Simulation summary

Calculations on a neutral Zn-on-Cu antisite (site 1 of 2) in Ca2Cu3Zn [Fmmm] (36-atom cell) with r²SCAN yield a density of states within about 0.4 eV of the Fermi level of 0.442 states/eV per atom.

With HSE06, we obtain for the neutral Al vacancy in AlY$_{2}$Mg [P4/mmm] (relative to the pure elements, supercell of 32 atoms) (remark: doubtful: it includes the strain energy of another functional's geometry) a formation energy of 2.5 eV.

With r²SCAN, we obtain for the (101) surface of Ag2HgI4 [I-42m] (11.3 Å film) a surface energy of 0.1 J/m².

Calculations on Bi$_{2}$RhCa [P4/nmm] with r2SCAN+D3(BJ)+SOC yield a density of states within about 0.2 eV of the Fermi level of 0.718 states/eV per atom.

Calculations on a neutral La vacancy in La2PdNi3As4 [P-4m2] (30-atom cell) with r²SCAN yield a mean outward shift of the defect site's first shell of neighbours of -0.021 Å and a largest shift of a host atom of 0.074 Å.

With r²SCAN, we obtain for the AuMn$_{2}$Zr$_{3}$ (110) surface [P4/mmm] (8.9 Å slab) (remark: doubtful) a work function of 3.8 eV.

Calculations on a substitutional Rh impurity at the Bi site (6-fold site) in laitakarite (Bi$_{4}$Se$_{3}$) (sublattice concentration 1/16) with HSE06+D3(BJ) yield a computed gap between filled and empty levels of 0.065 eV.

With PBEsol, we obtain for a neutral Ge vacancy in Sc3ZnAl3Ge2 [P31m] (27-atom cell, from the pure elements) a formation energy of 2.4 eV.